DFT results

S4SnTe [P-1], biaxial ε_∥ = +0.5%, (100) plane by r²SCAN+D3(BJ) → directionally averaged hole effective mass (harmonic mean) 0.962 m_e, E_strained − E_unstrained 0.565 meV/atom, average of the two in-plane principal stresses (tension taken as positive) 0.388 GPa
15R-ZnS [R3m], +1.5% shear strain between [1-100] and [11-20] by GGA-PBEsol → directionally averaged hole effective mass (harmonic mean) 0.451 m_e, E_strained − E_unstrained 0.459 meV/atom, τ 0.503 GPa [observed: unstrained ZnS (phase not stated): hole mass = 0.59 m_e]
C2H6Zn [P21/c], under an applied pressure of 1 GPa by r²SCAN+D3(BJ) (remark: doubtful) → directionally averaged hole effective mass (harmonic mean) 1.942 m_e
AgAl2AsSe2 [I-4m2] by MS0 → directionally averaged hole effective mass (harmonic mean) 0.421 m_e
dimagnesium carbide [Fm-3m], under biaxial strain of -2.25% in the (001) plane, other dimensions fixed by r²SCAN → directionally averaged hole effective mass (harmonic mean) 0.692 m_e, E_strained − E_unstrained 13.38 meV/atom, average of the two in-plane principal stresses (tension taken as positive) -7.511 GPa
alpha-quartz germanium dioxide, [1-100] axis strained uniaxially by -0.75% by r²SCAN (remark: doubtful) → directionally averaged hole effective mass (harmonic mean) 7.327 m_e
BiCuO2 [R-3m] by GGA-PBEsol → directionally averaged hole effective mass (harmonic mean) 1.266 m_e, isotropic shear modulus μ (Hill approximation) 19.10 GPa, E_VRH 54.08 GPa, elastic stiffness coefficient c11 134.9 GPa, elastic stiffness coefficient c12 70.95 GPa
zirconium molybdate [P-3m1] by rev-vdW-DF2 (remark: doubtful) → directionally averaged hole effective mass (harmonic mean) 3.221 m_e
Cd2Cl6Mg [C2/m], at the lattice parameters of MgZn2Cl6 by HSE (remark: doubtful) → directionally averaged hole effective mass (harmonic mean) 2.164 m_e
BaHfN2O8 [P-3] by r²SCAN → directionally averaged hole effective mass (harmonic mean) 1.803 m_e
AsGa4In3P6 [Cm] by GGA-PBEsol → directionally averaged hole effective mass (harmonic mean) 0.154 m_e
beta-acetonitrile (C2H3N), under an applied pressure of 3 GPa by MN15-L → directionally averaged hole effective mass (harmonic mean) 1.450 m_e